DFT results

BeZn4Se3Te2 (Imm2)
functional: GGA-PBEsol
formation energy: -0.54 eV atom⁻¹

InGaSe2 (C2/c)
functional: DFT-LDA
remark: doubtful
formation energy: -0.50 eV atom⁻¹